Sn2Pb2HgSe5 (Cm) | DFT (r2SCAN) | density 7.435 g/cm³ | lattice constant b 4.240 Å | lattice constant c 10.38 Å | mean distance from Pb to its 6 nearest neighbours 3.079 Å
Zr3Hf2TiGeSi2 (Amm2, No. 38) | DFT (r2SCAN) | density 7.882 g/cm³ | mean distance to the nearest neighbour 2.718 Å | lattice constant a 3.739 Å | lattice constant b 12.61 Å | lattice constant c 7.216 Å | mean distance from Ti to its 12 nearest neighbours 2.982 Å